{"formula": "NaV2O4", "sg": "Pnma", "xc": "r²SCAN", "formation energy [eV per atom]": -2.57}
{"formula": "Sr2CoB2O6", "sg": "C2/m", "xc": "r2SCAN+U", "largest atomic moment [μB]": 2.63, "magnetisation [T]": 0.00, "lead of parallel spins over the best other order [meV per magnetic atom]": -6}
{"formula": "Na2IrO4", "sg": "C2/c", "xc": "r²SCAN", "density [g/cm³]": 5.64, "energy above competing phases [meV/atom]": -11, "cohesive energy [eV/atom]": 4.23}
{"formula": "HfRb2OF4", "sg": "P4/mmm", "xc": "r²SCAN", "net magnetic moment [μB per atom]": 0.00}